Calculations on Cu2HgSnSeSTe2 [#1] with r²SCAN yield a density of states within about 0.4 eV of the Fermi level of 0.111 states/eV per atom, a highest zone-centre vibration of the computed cell of 295.4 cm⁻¹ and an energy of mixing from Cu2HgSnSe2Te2 and Cu2HgSnS2Te2 in the C2 structure of 0.381 meV/atom. With r2SCAN+D3(BJ), we obtain for TiRe3S5Te3 [#156] a density of states within about 0.4 eV of the Fermi level of 0.746 states/eV per atom. With LDA, we obtain for Ag2SeS [#8] (remark: doubtful: it relaxed to a cell whose proportions differ from the given one's by over 8%) a density of states within about 0.4 eV of the Fermi level of 0.474 states/eV per atom and an energy of mixing from AgSe and AgS in the C2/m structure of 1.195 meV/atom. Calculations on WOF3 [Cmcm] with optPBE-vdW yield a density of states within about 0.4 eV of the Fermi level of 0.593 states/eV per atom. With rVV10, we obtain for HfZrPt2Se4Te4 [#8] a density of states within about 0.4 eV of the Fermi level of 0.263 states/eV per atom, a shear modulus (Hill average) of 23.47 GPa, a Young's modulus (Hill average) of 58.64 GPa, a highest zone-centre vibration of the computed cell of 210.4 cm⁻¹, an energy of mixing from HfPtSe2Te2 and ZrPtSe2Te2 in the P3m1 structure of -0.079 meV/atom and a Poisson's ratio (Hill average) of 0.249. With OFR2, we obtain for In2Ga5N4As3 [#8] a density of states within about 0.4 eV of the Fermi level of 0.074 states/eV per atom. With BEEF-vdW, we obtain for SrCaN2H [#2] a density of states within about 0.4 eV of the Fermi level of 0.407 states/eV per atom and an energy of mixing from Sr2N2H and Ca2N2H in the C2/c structure of 9.978 meV/atom. With r²SCAN, we obtain for Y2AgHgGa4Al2 [#21] a density of states within about 0.4 eV of the Fermi level of 0.257 states/eV per atom, a highest zone-centre vibration of the computed cell of 298.1 cm⁻¹ and an energy of mixing from YAgGa2Al and YHgGa2Al in the I-4m2 structure of -11.20 meV/atom. Calculations on W2Zr2S7Se [#156] (in the W2Mo2S7Se lattice) with LDA yield a density of states within about 0.4 eV of the Fermi level of 0.341 states/eV per atom. Calculations on In4AlAs2NSb2 [#8] with HSE06 yield a density of states within about 0.4 eV of the Fermi level of 0.055 states/eV per atom. With r²SCAN, we obtain for LaYGaGe [C2] a density of states within about 0.4 eV of the Fermi level of 0.667 states/eV per atom. With HISS, we obtain for Hf4TaW3Si4 [#121] (-2.25% biaxial (001) strain at constant perpendicular cell length) (remark: doubtful) a density of states within about 0.4 eV of the Fermi level of 0.329 states/eV per atom. Calculations on TaNbCo4Al6 [I4/mmm] (-0.5% biaxial strain in the (100) plane) with PBEsol yield a density of states within about 0.4 eV of the Fermi level of 0.519 states/eV per atom, an energy relative to the unstrained cell of 0.638 meV/atom and a mean in-plane stress, positive in tension of -1.580 GPa. Calculations on ZrTaV10 [#12] with LDA yield a density of states within about 0.4 eV of the Fermi level of 1.631 states/eV per atom. With r²SCAN, we obtain for CoPt4Cd [#123] a density of states within about 0.4 eV of the Fermi level of 0.674 states/eV per atom, a spin polarisation near the Fermi level of -30.63 %, a highest zone-centre vibration of the computed cell of 245.9 cm⁻¹ and a largest spin moment on one atom of 2.251 μB. Calculations on GaAl5N3As3 [P3m1] with HSE06 yield a density of states within about 0.4 eV of the Fermi level of 0.042 states/eV per atom.